Computed values

LaMgPdCu (space group R3m, no. 160) | DFT (r2SCAN) | electric field gradient (EFG) V_zz at lanthanum nuclei: -5.96 ×10²¹ V/m² | asymmetry parameter η of the La EFG tensor: 0.00 | magnitude of the La quadrupole coupling constant: 29.7 MHz | highest-frequency La NQR line: 6.36 MHz | electric field gradient (EFG) V_zz at magnesium nuclei: 2.71 ×10²¹ V/m² | asymmetry parameter η of the Mg EFG tensor: 0.00
AuZn4Ga (space group Imma, no. 74) | DFT (r2SCAN) | g(E_F): 0.25 per eV per atom
Ti3AgC (space group Cmcm) | DFT (r2SCAN) | σ_abs/V for a small spherical nanoparticle in water at λ = 400–700 nm: 18 μm²/μm³ | σ_abs/V for a small spherical nanoparticle in water at λ = 700–1350 nm: 5.5 μm²/μm³
FrBa2Nb3O10 (space group P4/mmm, no. 123) | DFT (r2SCAN) | ab-plane hole mass: 1.3 m_0
ZrRh6Ga5 (space group Cmmm, no. 65) | DFT (r2SCAN) | unscreened free-carrier plasma energy ħω_p: 3.77 eV | minimum unscreened ħω_p over polarizations: 2.78 eV | lowest-energy plasmon: 18.59 eV | fraction of incident sunlight absorbed by an opaque specimen: 48 % | luminous transmittance T_lum for a 10 nm thin film: 25 % | spectral extent of optical hyperbolicity: 0.00 eV
SrCu6As4 (space group I4/mmm) | DFT (r2SCAN) | Drude plasma frequency: 4.16 eV | root-mean-square Fermi velocity: 5.85 ×10⁵ m/s | ρ_0 × λ: 17.3 ×10⁻¹⁶ Ω m² | smallest principal plasma frequency: 3.72 eV | Drude plasma energy (maximum over directions): 4.36 eV | ρ × λ (best axis): 16.2 ×10⁻¹⁶ Ω m²
SrCo2Zn3 (space group P6/mmm) | DFT (r2SCAN) | formation energy from the elements: 0.00 eV per atom
MoRhIr2 (space group Ama2, no. 40) | DFT (r2SCAN) | CIELAB lightness L*: 84 | a*: 0.00 | CIELAB b*: -2 | C* value in CIELAB color space: 2